DFT results

Within r2SCAN+rVV10, a gain peak (mostly the symmetric C-H stretch of CH3 bonded to C) in the infrared difference spectrum (after less before, reacting groups only, field normal to the surface, 20 cm-1 line width) of the step Ru(dmbd)(CO)3 → Ru(dmbd)(CO)2* + CO* (dmbd = 2,3-dimethylbutadiene) on pristine W(110) (computational cell 1.1 nm² in area) (remark: not checked against measurements; the product may have lower forms) is found to have an IR band strength gained per cell, quoted for a single line with the same peak height of 2.8 km/mol. Within r2SCAN+rVV10, a gain peak (mostly the N-H stretch of weakly hydrogen-bonded NH bonded to Ru and Si) in the infrared difference spectrum (after less before, reacting groups only, field normal to the surface, 20 cm-1 line width) of the step N-H* + RuCp2 → N-Ru(C5H5)* + CpH on β-Si3N4(0001) surface terminated with 6.0 NH2 and 6.0 NH per nm² (computational cell 1.5 nm² in area) (remark: not checked against measurements; the product may have lower forms) is found to have an IR band strength gained per cell, quoted for a single line with the same peak height of 2.9 km/mol. Within r2SCAN+rVV10, a gain peak (mostly the C-O stretch of CO bonded to Ru) in the infrared difference spectrum (after less before, reacting groups only, field normal to the surface, 20 cm-1 line width) of the step Ni(CO)4 → Ni(CO)3* + CO* on pristine Ru(0001) (computational cell 1.0 nm² in area) (remark: not checked against measurements; the product may have lower forms) is found to have an IR band strength gained per cell, quoted for a single line with the same peak height of 100 km/mol. A gain peak (mostly the O-H stretch of OH bonded to two Al) in the infrared difference spectrum (after less before, reacting groups only, field normal to the surface, 20 cm-1 line width) of the step O-H* + O-SiMe2(NMe2)* → (O)2SiMe2* + HNMe2 (earlier: SiMe2(NMe2)2 binds at O-H and loses NMe2 as HNMe2) on surface-hydroxylated α-Al2O3(0001) with bridge-bonded OH at an areal density of 15.3 nm⁻² (computational cell 1.4 nm² in area) was studied in r2SCAN+rVV10 (remark: not checked against measurements; the product may have lower forms), where its IR band strength gained per cell, quoted for a single line with the same peak height equals 5.1 km/mol.